Computed values

Formula & System & Method & Remark & r(O-Ga) [angstrom] & r(O-Zn) [angstrom] & r(O-In) [angstrom] & O–Ga bond length to the adsorbate [angstrom] \\
\hline
pristine am-InGaZnO₄ surface & surface O atom (bonded to Ga, Zn and In, and to Ga of the adsorbate; 1.8 Å below the adsorbate-free surface's top heavy atom) beside reacted GaMe3 (split into C2H6Ga (on O) and CH3 (on Ga)), areal coverage of 0.86 per square nanometer & r2SCAN+rVV10 & one small patch, and a learned potential made the glass; other products may be lower & 1.91 & 2.00 & 2.36 & 1.99 \\